First-principles data

Compound & System & Method & Remark & Result \\
\hline
p(2×2) asymmetric-dimer reconstruction of clean Si(100) & C atom (in C2H6N; bonded to 3 H and N; one of 2 alike) of the adsorbed product of the step HfCp(NMe2)3 → Hf(C5H5)(NMe2)2* + NMe2*, adsorbed at an areal density of 0.85/nm² & r2SCAN ΔSCF on r2SCAN+rVV10 geometries & not checked against measurements; the product may have lower forms & C 1s core-level shift relative to C bonded to 3 H and one N in gas-phase CpHf(NMe2)3 -0.30 eV; initial-state shift ΔE$_{init}$(C 1s) relative to C bonded to 3 H and N in a free CpHf(NMe2)3 molecule 1.16 eV; core-hole screening contribution to the C 1s BE shift (referenced to C with 3 H and one N as bonded neighbors in HfCp(NMe2)3 vapor) -1.46 eV \\
V_O in a-In-Ga-Zn-O (In:Ga:Zn = 1:2:1) & N = 171 atoms, sample 2, E$_{F}$ − E$_{CBM}$ = 0, with respect to ½O$_{2}$ & hybrid DFT (HSE06) & a learned potential made the glass; not checked against measurements; corrected for the glass's own relaxation & E$_{f}$ + E$_{m}$ (lowest formation energy, long-range migration barrier), q = +2 3.33 eV \\